Ge, interstitial carbon, at the measured lattice, charge +1, spin 1/2, about C2v symmetry, nucleus: Ge with 4 Ge at 2.43 to 2.45 Å, 7.04 Å from the atom with the most spin, mean of 4 alike by DD-PBE0 on HSE06 geometries (remark: the isotropic part lacks core polarization) → ⁷³Ge isotropic HF parameter a -1.38 MHz, ⁷³Ge axial hyperfine parameter b (defined by A∥ = a + 2b) -0.17 MHz